Task: estimate the DFT (r2SCAN) result for carbon at the coincidence-lattice interface of iridium (111) with the tantalum-terminated (0001) face of WC-type TaN (one solute atom per 1.02 nm², matched at 16:13 surface cells, rotated by 13.9°, TaN strained by 2.7% and 2.7%) (remark: not checked against measurements; an idealized interface, with no sites tried inside the TaN; the host has moments that may be an artifact; the conductor would break within itself first).
Answer: free-surface segregation energy from an interstitial site in bulk Ir (negative if bound), solute on the Ir fracture surface -2.38 eV

Q: What does ωB97M-V//ωB97X-D3(BJ) give for the gas-phase dissociation RuCpMe(CO)2⁺ → RuCp(CO)2⁺ + CH3 (remark: not checked against measurements)?
A: The ΔE of dissociation at 0 K is 1.41 eV.

Q: What does HISS give for the Al_Si–V_Si pair in diamond cubic Si (space group Fd3̄m, No. 227) (net spin 1 μB at charge 0 and 2 μB at charge -1) (remark: the spin is unsure; such values missed their lab check)?
A: The energy released on relaxing charge state 0 from the equilibrium geometry of charge state -1 to its own is 0.18 eV, the Huang–Rhys S of the final charge state 0 after a vertical transition at the geometry of charge state -1 is 14, the accepting-mode phonon energy ħΩ for charge state 0, along the 0/-1 configuration coordinate is 13 meV, the energy released on relaxing charge state -1 from the equilibrium geometry of charge state 0 to its own is 0.21 eV, the Huang–Rhys S of the final charge state -1 after a vertical transition at the geometry of charge state 0 is 17 and the accepting-mode phonon energy ħΩ for charge state -1, along the 0/-1 configuration coordinate is 12 meV.

Task: estimate the DD-RSH-CAM result for C on In's site in wurtzite InN (space group P63mc) (remark: a further charge may be stable; this method missed its lab check).
Answer: highest thermodynamically stable charge state 1 e and lowest stable charge state 0.00 e

Task: estimate the transition-state theory on HSE06-D3(BJ)//r²SCAN+rVV10 result for the reaction O-H* + MoO2Cl2 → O-MoOCl2(OH)* on amorphous WO3 with 4.1 OH per nm² (a model of tungsten's native oxide) (1.46 nm² cell, gas at 10 Pa) (remark: r2SCAN+rVV10 missed its lab check on sticking probabilities; one patch of a glass that a learned potential made; with estimated vibrations).
Answer: log10 of the surface reaction rate constant relative to the adsorbed state, k in s⁻¹, T = 250 °C 10.2

Q: What does DFT (r2SCAN) give for an O atom (bonded to 3 In and 1 Ga; 3.46 Å from the defect) at interstitial H (charge +1; as a hydroxyl; nearest metals In at 2.6 Å, In at 2.7 Å, Zn at 2.7 Å, Zn at 2.8 Å and Zn at 3.0 Å) in a-In–Ga–Zn–O with cation ratio In:Ga:Zn = 2:1:2 (remark: such values missed their lab check; a learned potential made the glass; the sign means little, as η is near 1)?
A: The oxygen-17 quadrupolar coupling C_Q is 1.87 MHz and the asymmetry η_Q of the quadrupole coupling tensor is 0.91.

Task: estimate the r²SCAN on r²SCAN+rVV10 geometries result for a Cl atom (bonded to Mo) of intact adsorbed MoO2Cl2 on clean (100) surface of MgO (coverage 0.71 per nm²) (remark: a bond of the surface opens; less sure, as electrons probably drifted into a level that the hole pulls down).
Answer: atoms-in-molecules (AIM) charge on Cl with the core vacancy present and its charge counted 0.11 e and number of electrons gained by the adsorbate on core-hole formation from Bader analysis, which overestimates the charge transfer 0.31

Task: estimate the ωB97M-V//r²SCAN+rVV10 result for the reaction Al(CO)2* + 3 F* → Al vacancy + AlF3(CO)2(g) at a top Al atom (originally bonded to 2 O and 2 F) on amorphous Al₂O₃ with 7.2 F/nm² (1.11 nm² cell) (remark: not checked against measurements; a state may be metastable; one patch of a glass that a learned potential made; the surface is metastable, as it has a lower form).
Answer: energy required for desorption of the etch product 1.89 eV